First-principles data

Q: What does HSE06+D3 give for Pd<sub>3</sub>P<sub>2</sub>S<sub>8</sub> (No. 164)?
A: The computed direct band gap is 2.82 eV.